Crystal, Space group, Method, Remark, Elastic Debye temperature [K], experiment
ordered GaP0.5As0.5, "P3m1, No. 156", DFT-PBEsol, -, 374.9, -
Cd, "R-3m, No. 166", optB88-vdW, -, 123.5, "Cd (phase not stated): Debye temperature = 209 K (single crystal, crystalline state)"
InGa5P3Sb3, "Cm, No. 8", PET-OMat-S (machine-learned potential), -, 287.3, -
ordered Hg0.2Zn0.8S0.6Se0.4, "R3m, No. 160", DFT-PBE, -, 232.9, -
cubic CrN, -, RPBE, not the ground state, 697.0, -
InAl2As3, "I-4m2, No. 119", DFT (LDA), -, 327.6, -
SnSF2, "P4/mmm, No. 123", AM05, -, 328.8, -
GaBSb2, P3m1, DFT-r2SCAN, -, 327.8, -